Simulation summary

- Zr2WMoS8 [P3m1], neutral S vacancy (site 6 of 8), 36-atom cell, from the pure elements: LDA (remark: doubtful: it includes the strain energy of another functional's geometry) formation energy 3.01 eV
- CSi5 [P-6m2], antimony-for-silicon substitution (site 5 of 5), 1 of 30 replaced: AM05 DOS within ~0.4 eV of EF 0.171 states/eV per atom